- AuBO2 (P21): r2SCAN ΔE_f -1.57 eV per atom